Within r²SCAN+rVV10, H2O adsorbed on a full inhibitor layer of HCOOH (bound by HCOOH → CHO2* + ½ H2; 6.7 per nm²) on bare Cu(111) (1.48 nm² cell) (remark: includes a rearrangement of the surface) is found to have a shortest distance from the molecule's O to the surface's Cu of 2.05 Å, a shortest distance from the molecule's H to the surface's O of 1.66 Å and a net Bader charge of the adsorbed molecule of 0.07 e.